Computed values

We ran rev-vdW-DF2 on CH2* on Ir(100) and found that its shortest interfacial C–Ir bond, adsorbate C to surface Ir is 2.08 angstrom and its r(C–H) within the adsorbate is 1.10 angstrom.